In2Se in C2/m by hybrid DFT (HSE06) -> DOS near E_F (about ±0.4 eV) 0.122 states/eV per atom
SnZnS2 in P63mc, free-standing 2D crystal, 1-layer-thick film by r2SCAN+rVV10 (remark: doubtful) -> ionization potential (IP) 4.27 eV
Ti2GeO6 in C2/c by DFT (LDA) (remark: doubtful: it includes the strain energy of another functional's geometry) -> formation energy -2.72 eV per atom
Sn3GeSi6 in R3m, substitutional indium impurity at the tin site (site 2 of 3), 1 out of 12 by DFT (r2SCAN) -> substitution energy E_sub 0.22 eV
SrCa5Zn6 in C2/m, neutral Zn vacancy (next to 7 Ca, 1 Sr and 6 Zn), 36-atom cell by DFT (r2SCAN) -> DOS near E_F (about ±0.4 eV) 0.656 states/eV per atom
CrNi2 in I4/mmm, (001) surface, 5.3 Å film by DFT (r2SCAN) -> work function Φ 4.35 eV
BaAg4Sb2 (100) surface in P42/mnm, t_film = 12.7 Å by vdW-DF3-opt2 -> work function Φ 4.37 eV
GeAs2Te4 in R-3m, substitutional carbon impurity at the arsenic site, 1 out of 8 by hybrid DFT (HSE06) (remark: doubtful: it includes the strain energy of another functional's geometry) -> substitution energy E_sub 3.64 eV
Na3LiO4 in Cm by hybrid DFT (HSE06) -> formation energy -1.13 eV per atom
Na2CN2 (010) surface in C2/m, t_film = 9.9 Å by hybrid DFT (HSE06) -> ionization potential (IP) 5.03 eV
PtCu5Zn6 in Immm by hybrid DFT (HSE06) -> DOS near E_F (about ±0.4 eV) 0.216 states/eV per atom
CaLaPdAu in F-43m by hybrid DFT (HSE06) -> computed bandgap 0.00 eV
phi-AgIn2 in I4/mcm, substitutional cadmium impurity at the silver site, x_Cd = 12.5% by vdW-DF2 -> DOS near E_F (about ±0.4 eV) 0.511 states/eV per atom
Ca3SiO in Imma, Ir substituting for Ca (10-fold site), 1 in 18 by r2SCAN+rVV10 -> total spin moment per cell 1.03 μB, largest atomic spin magnetic moment 0.378 μB
Ag2O3 in Fdd2, (110) surface, 16.2 Å film by DFT (r2SCAN) -> surface energy 1.59 J m⁻²
half-Heusler TaIrGe (110) surface, t_film = 10.5 Å by DFT (r2SCAN) -> work function Φ 4.45 eV